When the short-circuited Mo(110)/Pca2_1-Hf0.5Zr0.5O2(001)/Mo(110) heterostructure (8 cation planes thick, ordered alloy, bcc Mo strained to fit the film, abrupt single-domain model, polarization counted from cubic fluorite, polarized from bottom to top, with one added O atom between cation planes 1 and 2 from the bottom, one per 79 Å², neutral cell) is calculated with RPBE on r²SCAN+rVV10 geometries (remark: not checked against measurements; the defect may be spread over several sites), the uncorrected formation energy of the extra O referenced to O2 at 0 K is -1.87 eV.
When a ferroelectric o-phase (Pca21) Hf0.5Zr0.5O2 (001) layer between two grounded Ti-terminated TiN (111) contacts (8 cation planes thick, ordered alloy, rock-salt TiN strained to fit the film, abrupt single-domain model, polarization counted from cubic fluorite, polarized from bottom to top, with one added O atom in the bottom electrode, one per 79 Å², neutral cell) is calculated with r²SCAN+rVV10 (remark: not checked against measurements; an electrode reconstructed; the defect may be spread over several sites; the film became distorted at an interface), the uncorrected formation energy of the extra O referenced to O2 at 0 K is -4.96 eV, the electrons transferred from defect to bottom-electrode atoms (Bader) is -0.90, the Bader electron transfer from the defect to the top electrode atoms is 0.07, the Bader charge of the added O is -1.45 e and the depth of the added O past the electrode's first metal plane is 1.11 Å.